Computed values

Compound; Case; Method; Remark; Binding energy of the reactant on the surface before reaction (negative if bound) [eV]; ΔE_rxn (separated reactants → separated products) [eV]; ΔE from separated reactants to adsorbed products, prior to desorption [eV]; Product desorption energy [eV]
Si(111):F with one F per top Si; etch step (*Si)3Si• + C2F6(g) → (*Si)3SiF + CF3(CF2)(g) (the dangling bond taking F from C2F6), surface area of 1.15 nm² per cell; rev-vdW-DF2//r²SCAN+rVV10; not checked against measurements; -0.20; -0.35; -0.49; 0.14